Simulation summary

With PBE, we obtain for the (0001) surface of rhombohedral Sb (space group R-3m) (3.7 Å film) a calculated energy band gap of 0.98 eV. When bulk Sb (amorphous) is measured, the band gap is 0.1 eV.
Calculations on a chlorine atom occupying a selenium lattice site in Mo₂SeTe₃ (space group P-6m2) (1 out of 6) with rev-vdW-DF2 (remark: doubtful) yield a total spin moment per cell of 0.366 μ_B and a maximum site-projected spin moment of 0.085 μ_B.
With HSE06@PBE, we obtain for LaO₂Rb (11-20) (space group R-3m) (t_film = 5.6 Å) a calculated energy band gap of 2.68 eV.
With PBE+D3(BJ), we obtain for Al₂AsP (space group P-4m2) a V/N of 21.4 Å3/atom.
Calculations on Al₂InN₂P (space group P3m1) with PBEsol yield a Debye temperature ΘD from the average sound velocity of 467.4 K.
With LDA, we obtain for Al₂GaN₈Nb₃ (space group Pm) a V/N of 13.8 Å3/atom.
Calculations on MoO₁₂W₃ (space group Im-3m) with r2SCAN yield a Hill-averaged shear modulus GH of 134.2 GPa, a Hill Young's modulus EH of 341.4 GPa, a maximum zone-centre phonon frequency ω_max of the modelled cell of 1038 cm-1, a Poisson's ratio (Voigt–Reuss–Hill average) of 0.272, a vL (polycrystal) of 8.197 km s⁻¹ and a polycrystalline transverse sound velocity of 4.587 km s⁻¹.
Calculations on a silicon atom occupying an antimony lattice site (site 4 of 4) in Al₃AsSb₂ (space group P3m1) (6.25% Si substitution) with PBEsol yield a lattice parameter a of 4.210 Å, a unit-cell edge length c of 20.94 Å, a mean distance between the dopant and its 4 nearest neighbours of 2.438 Å and a relative change in volume per atom of -1.226 %.
Calculations on the (110) surface of HfSnS4 (space group Imma) (10.3 Å film) with vdW-DF yield a VBM depth below vacuum of 6.13 eV.
Calculations on Al₃CuNi (space group P3m1) with PET-OMat-S (machine-learned potential) yield a Hill-averaged shear modulus GH of 78.20 GPa, a Hill Young's modulus EH of 192.6 GPa, an elastic stiffness constant C11 of 220.9 GPa, an elastic stiffness constant C12 of 77.07 GPa, an elastic stiffness constant C13 of 51.94 GPa and an elastic stiffness constant C33 of 273.5 GPa.
Calculations on GeSiTi (space group C2/c) with PBE yield an E_form of -0.46 eV/atom.
Calculations on the (11-20) surface of SnSi3C4 (space group R3m) (6.4 Å film) with HSEsol yield a calculated energy band gap of 1.25 eV.
With r2SCAN, we obtain for a neutral gallium monovacancy in AlGaMn₂Sn₂ (space group P4mm) (supercell size: 24 atoms) a mean outward NN displacement Δr around the defect of -0.050 Å and a greatest distance moved by any host atom of 0.138 Å.
Calculations on AlHf₃N₂ScZr (space group P3m1) with PBEsol yield a calculated density of 9.136 g cm⁻³, a mean nearest-neighbor separation of 2.441 Å, a lattice parameter a of 3.204 Å, a unit-cell edge length c of 14.85 Å, an average nearest-neighbor distance around Hf (CN = 3) of 2.232 Å and an average nearest-neighbor distance around Zr (CN = 3) of 2.261 Å.
Calculations on GeNi₃PtSi₃ (space group Pm) with PBE yield an average nearest-neighbor distance around Pt (CN = 10) of 2.608 Å and an average nearest-neighbor distance around Ni (CN = 10) of 2.560 Å.
With PBEsol, we obtain for an atomically thin sheet of Br₅INa₂Re a calculated energy band gap of 1.00 eV.
With PET-OMat-S (machine-learned potential), we obtain for N₂TaTi (space group P-3m1) an E_form of -1.24 eV/atom.
With WC, we obtain for a neutral Al vacancy (site 1 of 2) in Al2TaNbN4O2 (space group P1) (30-atom cell) a total spin moment per cell of 3 μ_B and a maximum site-projected spin moment of 0.879 μ_B.
With PBE+D3(BJ), we obtain for O₄Pb₃Sn (space group Pm) a mean layer spacing of 5.800 Å.
With PBEsol, we obtain for Mo2Re (space group Fmmm) a lattice parameter a of 3.103 Å, a cell parameter along the b axis of 4.410 Å, a unit-cell edge length c of 13.23 Å, a calculated density of 13.87 g cm⁻³, a mean nearest-neighbor separation of 2.689 Å and a smallest interatomic separation of 2.689 Å.
With PBE, we obtain for β-silicon nitride (0001) (space group P6₃/m) (t_film = 4.4 Å) a conduction band minimum below the vacuum level of 4.52 eV. In the lab, Si3N4 (amorphous) shows an electron affinity of 2 eV.
With PBEsol, we obtain for a neutral zirconium monovacancy (6-fold site) in Ge₃N₈Zr₃ (space group R-3m) (28-atom host supercell, chemical potentials taken from the elemental phases) a defect formation enthalpy ΔHf of 10.95 eV.
With HSE06@PBE, we obtain for thortveitite-type magnesium pyroarsenate (110) (space group C2/m) (t_film = 15.5 Å) (remark: doubtful: the cells may differ in a second way, such as a distortion that only some of them made, so their differences needn't come from the stated change) a calculated energy band gap of 5.02 eV.
Calculations on the (010) surface plane of barium diselenide (BaSe₂) (space group C2/c) (t_film = 12.0 Å) with PBE yield a conduction band minimum below the vacuum level of 3.09 eV.
Calculations on rock-salt magnesium sulfide with PBE yield an average electronic part of the relative permittivity of 5.375. In experiments on it, the electronic permittivity is 5.11 (rock-salt).
Calculations on In₆SSe₄Te (space group Cm) with r2SCAN+D4 yield a me* of 0.11 m₀.
Calculations on Ga₄SSe₂Te₃ (space group P1) with PBEsol yield a directionally averaged hole effective mass (harmonic mean) of 0.360 m₀ and a mixing energy relative to Ga₂S₂Se and Ga₂Te₂Se in the Cc structure of 11.38 meV per atom.
With HSE06@PBE, we obtain for a gallium atom occupying a tin lattice site in a sheet of PS₃Sn (1 out of 6) a calculated widest gap in the density of states around EF of 0.781 eV, a calculated E_gap (HOMO-LUMO) of 0.601 eV, a total spin moment per cell of 1 μ_B and a maximum site-projected spin moment of 0.220 μ_B.
Calculations on a neutral Fe vacancy in marcasite-type FeSe2 (space group Pnnm) (24-atom cell) with PBE (remark: doubtful: the moment doesn't fit the electron count, so bands are partly filled on this k-mesh) yield a calculated E_gap (HOMO-LUMO) of 0.000 eV.
Calculations on a germanium atom occupying an indium lattice site (next to 3 As and 1 P) in AsIn₂P (space group P3m1) (1 out of 18) with PET-MAD-S 1.6+D3(BJ) (machine-learned potential) yield an energy of substitution of 0.69 eV.
Calculations on PbSc₂ (10-10) (space group P6₃/mmc) (t_film = 8.9 Å) with PBE yield a mean nearest-neighbor separation of 3.009 Å, a z_max − z_min of the slab's atomic positions of 7.462 Å and a smallest interatomic separation of 2.967 Å.
Calculations on Si₄TaTi (010) (space group Amm2) (t_film = 7.1 Å) with PBE yield an average DOS within approximately ±0.2 eV of the Fermi level of 0.464 states/eV per atom.